Calculated properties

Crystal; System; Functional; Remark; Result
free-standing (001) slab of polar orthorhombic (Pca21) Hf0.5Zr0.5O2 with 6 cation layers; polar axis c, Hf and Zr in alternate planes, 1×2 cell, with 2 × (OH⁻ added on the positive face and H⁺ added on the negative face), doped with 1 Mg for Hf and 1 O vacancy per 53 Å² cell, dopants in the outermost cation layer at the polarization's negative face; one-shot HSE06 on r²SCAN+rVV10 orbitals and geometries; "not checked against measurements; includes a lasting rearrangement of the host"; Mg incorporation energy from rock salt MgO with monoclinic HfO2 formed -0.284 eV per Mg
O3 adsorbed on TiN(111), with a full layer of F in the places of the next N; coverage 1.08 per nm², intact; r²SCAN+rVV10; "an idealized termination; at best metastable, as a reacted form is lower in r2SCAN+rVV10; a bond of the surface opens"; "surface deformation energy 2.92 eV; adsorbate distortion energy 1.46 eV; adsorbate-surface interaction energy E_int at the adsorbed geometry -7.44 eV; change in nonlocal dispersion energy on adsorption -0.32 eV; change in zero-point vibrational energy on adsorption 0.07 eV; largest harmonic wavenumber of the adsorbed species 914 cm⁻¹"
OH-terminated α-cristobalite SiO2(101) with 4.9 OH nm⁻² as single silanols; "reaction O-Si(SiCl3)Cl2* + tBuOH → O-Si(SiCl3)Cl(OtBu)* + HCl (co-reactant's ligand exchange; following O-H* + Si2Cl6 → O-Si(SiCl3)Cl2* + HCl; the grafted Si is bonded to one O of the surface; SiCl3 = trichlorosilyl), 1.63 nm² cell"; HSE06-D3(BJ)//r²SCAN+rVV10 with a ωB97M-V cluster correction; "r2SCAN+rVV10 missed its lab check on barriers; a higher saddle may lie on the way"; "E_a (largest rise from a local minimum to a saddle point) 0.64 eV; E_TS relative to the separated reactants -0.21 eV; reverse barrier, largest rise from a minimum to a saddle 0.59 eV; overall barrier E_b (biggest climb from any state to a downstream state, up to and including desorption) 0.64 eV"
anatase TiO2(001) hydroxylated to 4.7 terminal OH groups/nm²; "Al atom (in C4H10AlO; bonded to O and C, and to 2 O of the surface) of the adsorbed product of the step O-H* + AlMe2(OiPr) → O-AlMe(OiPr)* + CH4, coverage 0.78 per nm²"; r²SCAN ΔSCF on r²SCAN+rVV10 geometries; "its lab check passed, but had no case like this; the real surface's full reconstruction is left out; its calibration, in a metal, may not carry over; the product may have lower forms"; Al 2p3/2 core ionization energy (relative to the vacuum level of the surface with no adsorbate, calibrated using one experimental peak) 78.75 eV
monoclinic HfO2; Ca_{Hf}–N_{O}, charge 0, spin 1/2, on the O site with 3 Hf at a mean 2.08 Å, about C1 symmetry, nucleus: N with 1 O at 1.37 Å, 2 Hf at 2.28 to 2.40 Å and 1 Ca at 2.43 Å, part of the defect and with the most spin; DD-PBE0 on HSE06 geometries; -; "¹⁴N isotropic hyperfine coupling constant 26.2 MHz; axial part b of the ¹⁴N hyperfine interaction (A∥ = a_iso + 2b) 36.5 MHz; ¹⁴N NQCC -6.53 MHz; net unpaired spin inside the atomic Voronoi polyhedron 0.711 electrons"
(0001) twin boundary in WC-type TaN; pulled along its normal at 0 K with the lateral lattice held, 16-site bicrystal 2.9 Å across at its narrowest with boundaries 11 Å apart, 520 eV cutoff; DFT (PBEsol); "not checked against measurements; usually a few % past an instability"; ideal tensile strength σ_max (peak normal stress) 85.4 GPa
Ru(0001), with a quarter layer of O in hcp hollows (2×2); "C atom (bonded to 2 H, C and Zn; C-C 1.52 Å, C-Zn 1.95 Å) of intact adsorbed ZnEt2, coverage 0.57 per nm²"; PBEsol ΔSCF on r²SCAN+rVV10 geometries; "its lab check passed, but had no case like this; at best metastable, as a reacted form is lower"; E_B(C 1s) (E_F = 0, calibrated to one experimental line) 283.30 eV
loss of one F atom from adsorbed RhF6 to the Rh(111) surface, leaving RhF5* and F*, at a hydrogen precoverage of 9.9 atoms per nm²; 1.01 nm² cell; harmonic transition-state theory on rev-vdW-DF2; "this method missed its lab check on clean surfaces' barriers; may be too fast, as any rise to the separated fragments isn't counted"; "lg(k_fwd/s⁻¹) at 200 °C 5.9; lg(k_fwd/s⁻¹) at 300 °C 7.1; lg(k_fwd/s⁻¹) at 400 °C 8.0"
bare bixbyite Y2O3(111); reaction Y* + 3 CH3COOH(g) → Y vacancy holding 3 H + Y(CH3COO)3(g) at a top Y atom (originally bonded to 5 O), 1.94 nm² cell; ωB97M-V//r²SCAN+rVV10; r2SCAN+rVV10 missed its lab check on which materials etch; total reaction energy per atom removed -0.95 eV
Ag on the Cu site at the (112)[1-10] symmetric tilt grain boundary in θ-CuAl2; substituting for Cu 0.2 Å from the boundary plane, one solute atom per 0.83 nm²; r2SCAN meta-GGA; not checked against measurements; E_seg vs. substitutional solute in bulk CuAl2 (E_seg < 0: segregation favored) -0.26 eV
otherwise bare GaN(10-10); "reaction N2H4(g) + C2H5* → N2H3* + C2H6(g) (exchange with a surface group; the molecule's H atom bonds to the surface group's C atom, and the rest of the molecule stays on the surface) at a surface Ga atom, a neighbouring N bears H, 1.32 nm² cell"; HSE06-D3(BJ)//r²SCAN+rVV10; not checked against measurements; "E_ads of the unreacted molecule (negative = bound) -2.11 eV; energy of reaction between isolated reactants and isolated products -0.41 eV; reaction energy ΔE, separated reactants → adsorbed products (before desorption) -0.85 eV; desorption energy E_des (gaseous product) 0.44 eV"
SiBrCl2* ⟶ SiBrCl* + Cl* on the Si-terminated ZrSi2(021) surface (c < a < b); -; RPBE//rev-vdW-DF2; the barrier may be too low, as DFT didn't follow the whole path; forward activation barrier from the adsorbed reactant 0.42 eV